DFT results

crystal, case, theory, remark, result
an extra F atom in amorphous Mo2C, "mean over cells, most stable site half filled in equilibrium with ideal F2 gas", r²SCAN, "not checked against measurements; a most stable site has a host atom moved to another place, and a lower one may have been missed; a site's energy may be too low, if the glass itself settled; a learned potential made the glass", decimal logarithm of the gas-phase pressure in bar at 25 °C -57.3; decimal logarithm of the gas-phase pressure in bar at 100 °C -44.1; decimal logarithm of the gas-phase pressure in bar at 400 °C -20.7
α-cristobalite SiO2(101) surface with a single-silanol density of 4.9 nm⁻², "reaction O-H* + VOCl3 → O-VOCl2* + HCl (first ligand exchange), 1.63 nm² supercell", r²SCAN+rVV10, not checked against measurements, "adsorption energy prior to reaction, negative for binding -0.52 eV; energy of reaction between isolated reactants and isolated products -0.03 eV; energy of reaction from isolated reactants to isolated products, at the best site identified -0.22 eV; reaction energy ΔE, separated reactants → adsorbed products (before desorption) -0.51 eV; energy required to desorb the gaseous product 0.49 eV"
amorphous SiC:H with a hydrogen content of 42 at.% (simulation cell Si40C44H60), "reaction Si-CH3 + HF → Si-F + CH4 of one molecule with one Si-CH3 bond, for cleavage of one typical Si–C bond of length 1.86 Å, Si center bound to 4 C, departing C bound to 3 H and 1 Si, angles at C of 107°, 113° and 114° to the bond", r²SCAN+rVV10, not checked against measurements; the glass is a bond-switching model, energy of the molecular precursor state relative to the gas-phase molecule plus the empty glass -0.09 eV
polar orthorhombic (Pca21) HfO2 with Si on 6.25% of the cation sites, "(111) layer biaxially strained by -2%, one Hf30Si2O64 quasirandom cell, no configurational averaging", r²SCAN+rVV10, not checked against measurements, computed energy band gap (counting any defect levels) 4.95 eV